Simulation summary

clean (100) facet of the cubic polymorph of TaN (distorted structure), Ru atom (bonded to 7 C, and to Ta of the surface) of intact adsorbed Ru(EtCp)2, adsorbed at an areal density of 0.65/nm²
functional: r2SCAN ΔSCF on r2SCAN+rVV10 geometries
remark: its lab check passed, but had no case like this; the thin slab distorts; the surface is metastable, as it has a lower form; a lower magnetic state wasn't used; partly dissociated, with a bond stretched by over 18%; the slab is probably too thin, so it may be 0.4 eV off; its calibration, in a metal, may not carry over; a bond of the surface opens; less sure for a transition metal in a compound
Ru 3d5/2 core-level binding energy (CLBE, Fermi-level reference, aligned to one measured peak): 279.54 eV

clean α-Al2O3(0001), ligand transfer O* + Hacnac → O-H* + acnac* (acnac = 4-iminopent-2-en-2-olate), which hands acnac to a top Al atom (originally bonded to 3 O), 1.37 nm^2 surface supercell
functional: transition-state theory on rev-vdW-DF2//r2SCAN+rVV10
remark: not checked against measurements
common logarithm of the elementary-step rate constant in s⁻¹ at 150 °C, referenced to the adsorbed state: 9.6
common logarithm of the elementary-step rate constant in s⁻¹ at 250 °C, referenced to the adsorbed state: 10.3
common logarithm of the elementary-step rate constant in s⁻¹ at 350 °C, referenced to the adsorbed state: 10.7

amorphous ZrO2 on amorphous Al2O3, O atom (bonded to 2 Al at 1.72 to 1.76 Å with an angle of 139°; 5.2 Å from the defect's centre; 5.5 Å into the amorphous Al2O3 from the interface) at an O vacancy (charge 0; 3.0 Å into the amorphous Al2O3 from the interface) in a stack
functional: r2SCAN ΔSCF on HSE06 geometries
remark: atoms' shifts narrowly missed their lab check; one small model of the interface; includes this model's interface dipole
O 1s core-electron binding energy shift (ΔCEBE), zeroed at the interior average of the amorphous ZrO2 film without the defect: 0.36 eV

OH-terminated α-cristobalite SiO2(101) with 4.9 single Si-OH groups per nm², band of the Si-O stretch of OH bonded to Si (mixed with the bend of OH bonded to Si; motion of the slab's own bonds; 5 modes per cell) at the reacting site before the step O-H* + Ir(EtCp)(cod) → O-Ir(cod)* + EtCpH (cod = 1,5-cyclooctadiene), supercell cross-section 1.6 nm²
functional: PBEsol
remark: such values missed their lab check in r2SCAN+rVV10
intensity-weighted centroid of the harmonic frequencies: 905 cm^-1

rutile (titanium(IV) oxide), pair made of an interstitial hydrogen atom and an interstitial hydrogen atom, charge 0, spin 1, about C1 symmetry, nucleus: Ti with 6 O at 1.99 to 2.04 Å, 7.49 Å from the atom with the most spin
functional: HSE06
remark: hardly checked against measurements for such a metal; the orbital term is left out, and may be large
⁴⁷Ti anisotropic hyperfine coupling b (A∥ = a + 2b): 6.57 MHz

PtAl2 [Fm-3m], free-standing 1.67 nm thick (100) film, 11 atomic layers, both faces Al-terminated
functional: r²SCAN
remark: this method missed its lab check on elements' work functions
work function: 3.95 eV

the Σ19 (331) twin boundary in B20 CoSi
functional: PBEsol + Landauer transport
remark: the same calculation in r2SCAN missed its lab check on pure metals' clean boundaries; sensitive to the cell, as the crystal has few channels; may not be converged; its magnetic state is unsure
specific resistance, ↑ spin channel only: 50.9 fΩ m²
spin-down resistance-area product: 50.9 fΩ m²

amorphous oxide with a metal composition of In:Ga:Zn = 5:1:6, metal atom (of those within 4 Å) whose 1s level changes most at interstitial H (charge +1)
functional: LAK on r2SCAN geometries
remark: such values missed their lab check; a learned potential made the glass; some sites aren't minima in HSE06; some sites include a lasting rearrangement of the glass
magnitude of the ⁶⁷Zn quadrupole coupling constant C_Q, averaged over 17 sites where the metal is Zn: 23.5 MHz
⁶⁷Zn NMR quadrupolar coupling magnitude abs(C_Q), lowest of 17 Zn sites: 10.5 MHz
17-site maximum of the magnitude of C_Q = eQV_zz/h for Zn-67 where the atom in question is Zn: 34.9 MHz
⁶⁷Zn NQCC (C_Q) magnitude scatter (1σ, N = 17 Zn sites): 7.2 MHz

ordered Hf0.5Zr0.5O2 [Pc, #7], manganese at the hafnium position, polar orthorhombic phase, Hf and Zr in alternate (001) planes, charge +1, spin 2, about C1 symmetry, nucleus: O with 1 Mn at 1.97 Å, 1 Zr at 2.41 Å and 1 Hf at 2.51 Å, 1.97 Å from the atom with the most spin
functional: HSE06
remark: a state with opposed spins is lower; the ground state is unsure
smallest-magnitude principal value of the ¹⁷O hyperfine tensor: 15.5 MHz
¹⁷O A-tensor eigenvalue of intermediate magnitude: 20.2 MHz
oxygen-17 hyperfine interaction tensor eigenvalue farthest from zero: -73.1 MHz
core spin-polarisation contribution to A_iso(¹⁷O): 26.0 MHz

fluorinated (111) surface of cubic bixbyite In2O3, 3.4 F atoms/nm², reaction In(CH3COO)3* → In vacancy + In(CH3COO)3(g) at a top In atom (originally bonded to 3 O and 3 F), 1.78 nm^2 surface supercell
functional: r2SCAN+rVV10
remark: not checked against measurements; a state may be metastable
desorption energy (E_des) of the etch product: 5.50 eV

Ir(111) with one fcc-bound O atom per four top-layer Ir atoms (2×2 periodicity), Ga atom (in Cl2Ga; bonded to 2 Cl, and to 2 Ir of the surface) of reacted GaCl3 (split into Cl2Ga (on Ir) and Cl (on Ir)), adsorbed at an areal density of 0.98/nm²
functional: r2SCAN+rVV10
remark: other products may be lower
d_min(Ga–Cl): 2.10 Å
longest Ga–Cl bond: 2.35 Å
min. Ga-Ir bond length (to surface): 2.49 Å
distance from Ga to the farthest surface Ir atom bonded to it: 2.51 Å
vertical position with respect to the top non-H surface atom prior to adsorption: 0.9 Å

a Ga vacancy near the interface of SiO2 on the polar faces of GaN, 6.0 Å into the GaN from interface 1, the Ga face, (0001), of GaN against SiO2, at a site bonded to 4 N
functional: r²SCAN
remark: one site in one model; the same calculation in HSE06 missed its lab check
defect transition level (0/-1) above EV of GaN: 0.95 eV

surface reaction SiBrN(CH3)2* → N(CH3)2* + SiBr* on the Si termination of HfSi(210) indexed with b < c < a
functional: r2SCAN+rVV10//rev-vdW-DF2
remark: the same calculation in rev-vdW-DF2 missed its lab check
activation barrier relative to the adsorbed reactant: 1.04 eV

diffusion of N toward the bulk at the Al-terminated θ-CuAl2(001) surface, 9.6 at./nm² of adsorbed N (7 per simulation cell), weakest-bound atom migrating from the shallower (≤ 2.15 Å) to the deeper (2.15–5 Å) subsurface region, most stable site in each, others as surface spectators
functional: RPBE on rescaled rev-vdW-DF2 geometries
remark: not checked against measurements; the layer reconstructs the surface, and other reconstructions may be lower; a whole plane shifted sideways, so it may depend on the slab's size; metastable, as a structure with another adatom moved lies lower; the saddle leads to a state with another adatom moved; not the effective barrier, as the route passes a lower minimum that would trap the atom
ETS − EIS without zero-point energy: 1.28 eV

AlN(10-10), with one NH2 on each top Al and one H on each top N, band of the symmetric Si-C stretch of CH3 bonded to Si (mixed with the Al-N stretch of NH bonded to Al and Si; Si-N stretch of NH bonded to Al and Si; the lower in wavenumber of 2 such; one mode per cell) at the reacting site after the step N-H* + SiMe3(NMe2) → N-SiMe3* + HNMe2, 0.9 nm² cell
functional: PBEsol
remark: not checked against measurements; the product may have lower forms; less sure, as it couples to atoms that were held; rough, from few k-points
IR intensity per cell summed over both in-plane directions: 84 km/mol

Ru [P63/mmc], randomly placed Mg atoms on Ru sites, 12.0 per 100 lattice sites
functional: LDA on PBEsol geometries
electronic density of states at the Fermi energy, N(EF): 0.87 states/(eV atom)

single Si-for-B substitution adjacent to adsorbed atomic hydrogen in a monolayer of hexagonal BN in vacuum
functional: HSE06
remark: depends on the cell's size; not checked against measurements
binding energy Eb (neutral defects, energy cost of separating the pair): 4.07 eV

Ta [Im-3m], Ga on Ta's site at the 1/2⟨111⟩ 71° mixed dislocation, Burgers vector 1/2⟨111⟩, line along ⟨111⟩, glide plane (110), one defect per 8.5 Å of line
functional: PBEsol
Ga nearest-neighbour distance in bulk: 2.84 Å
Lowdin charge of Ga, bulk: -0.78 e

Al3Sc [Pm-3m], L12 structure, in uniaxial strain normal to (100), lateral lattice held
functional: r²SCAN
elastic strain energy per atom under a tensile strain of 1.2%: 1.5 meV per atom
elastic strain energy per atom under a tensile strain of 3%: 9.3 meV per atom
elastic strain energy per atom under a tensile strain of 6%: 35.0 meV per atom
elastic strain energy per atom under a tensile strain of 9%: 73.4 meV per atom
elastic strain energy per atom under a tensile strain of 12%: 120.4 meV per atom

non-crystalline In-Ga oxide of metal composition In:Ga = 2:1, O atom (bonded to 3 In; 3.90 Å from the defect) at an O vacancy (charge +2; the missing O was bonded to 2 In and 1 Ga; nearest metals Ga at 2.0 Å, In at 2.2 Å, In at 2.6 Å, In at 3.0 Å and Ga at 3.4 Å)
functional: LAK on r2SCAN geometries
remark: such values missed their lab check; a learned potential made the glass
nuclear quadrupole coupling constant C_Q of ¹⁷O: 3.92 MHz

the reaction Rh(hfac)(CO)2* → Rh(CF3C(O)CC(CF3)O)(CO)2* + H* on Rh(211) precovered with 5.6 CO per nm², 1.78 nm² cell, hfac: hexafluoroacetylacetonate
functional: optB88-vdW//rev-vdW-DF2
remark: the same calculation in rev-vdW-DF2 missed its lab check on clean surfaces' barriers
activation barrier relative to the adsorbed reactant: 1.10 eV
apparent activation barrier, referenced to the gas-phase reactant: -1.45 eV

the reaction Hf(CH3O)(MeCp)2(NH)* + H* → Hf(MeCp)2(NH)* + CH3OH* on Hf/N-terminated HfN(100)
functional: rev-vdW-DF2
remark: this method missed its lab check; a much lower path may exist; only an estimate, as no saddle converged
activation energy Ea (reference: reactants adsorbed separately): 2.92 eV

cleavage of the Si–Si bond in the Si cluster model Si(SiH3)(OH)2-SiH3 by aqueous F⁻, without additional explicit water molecules, etchant 1 mol L⁻¹, associative route
functional: r2SCAN-D4/SMD//B3LYP-D4
remark: this method missed its lab check; with so few waters the separated reactants lie too high, so the etchant seems too reactive
Gibbs free energy of association of the separated reactants into the reactant complex at 25 °C: -52.1 kJ/mol
G(TS1) − G(separated reactants) for Si–F formation at 25 °C: -30.5 kJ/mol
free energy of intermediate 1 (adduct) at 25 °C with respect to the separated reactants: -59.9 kJ/mol
free energy of the second transition state (Si–Si bond breaking) with respect to the isolated reactants at 25 °C: -53.7 kJ/mol
Gibbs free energy change at 25 °C from the separated reactants to the second intermediate, with the bond broken and a new group bonded to the central atom: -65.8 kJ/mol
ΔG(TS3, H transfer) vs. separated reactants at 25 °C: -69.0 kJ/mol

In in place of one Ti atom 1.0 Å below the Si-terminated C49-TiSi2(021) surface, axes a < c < b, In relaxes off the site
functional: r2SCAN+rVV10 on rescaled rev-vdW-DF2 geometries
remark: the same calculation in rev-vdW-DF2 missed its lab check on pure metals; the real surface would probably be partly covered by its own adatoms
ΔE for host + InH3(g) → host with In in place of one Ti + 3/2 H2(g) + Ti(s): 0.27 eV